Simulation summary

- La2NiCu3Sb4 (P-4m2): r²SCAN D(EF) 0.24 per eV per atom